Q: What does r2SCAN+rVV10 give for a surface O atom (bonded to H and 2 Al, and to V of the adsorbate; donating 2 H bonds to O; level with the adsorbate-free surface's top heavy atom; one of 2 alike) beside the adsorbed product of the step O-H* + VOCl3 → O-VOCl2* + HCl on hydroxylated α-Al2O3(0001) (15.3 bridging OH/nm²) (at a coverage of 0.73/nm²) (remark: the product may have lower forms)?
A: The bonded O–H distance is 0.98 angstrom, the d_min(O–Al) is 1.85 angstrom, the longest O–Al bond is 1.95 angstrom, the O–V bond length to the adsorbate is 2.31 angstrom and the minimum hydrogen–acceptor distance in hydrogen bonds donated to oxygen is 2.05 angstrom.

Task: estimate the r2SCAN+rVV10 result for a surface O atom (bonded to H and Hf, and to Si of the adsorbate; donating an H bond to Br; 0.1 Å above the adsorbate-free surface's top heavy atom) beside reacted SiBr4 (split into Br3Si (on Hf and O) and Br (on Hf)) on hydroxylated (-111) surface of monoclinic HfO2 with 2.3 terminal and 2.3 bridging OH groups per nm² (at a coverage of 0.76/nm²) (remark: other products may be lower).
Answer: bonded O–H distance 0.99 angstrom, bonded O–Hf distance 2.17 angstrom, O–Si bond length to the adsorbate 1.69 angstrom and H···Br hydrogen-bond length (as donor) 2.22 angstrom

Q: What does r2SCAN+rVV10 give for an O atom (in C2H6AlO; bonded to H and Al, and to La of the surface; accepting 2 H bonds from O) of the adsorbed product of the step O-AlEt2* + H2O → O-AlEt(OH)* + C2H6 (earlier: AlEt3 monomer binds at O-H and loses Et as C2H6) on hydroxyl-terminated hexagonal La2O3(0001) with a surface OH density of 10.0 nm⁻² (at a coverage of 0.83/nm²) (remark: one of several forms of this termination; the surface is metastable, as it has a lower form; the product may have lower forms)?
A: The bonded O–H distance is 0.96 angstrom, the bonded O–Al distance is 1.79 angstrom, the oxygen–lanthanum bond distance to the surface is 2.82 angstrom, the minimum H···A hydrogen-bond distance with this atom as acceptor A and O as donor is 2.04 angstrom and the z coordinate relative to the highest non-hydrogen atom of the slab without adsorbate is 1.0 angstrom.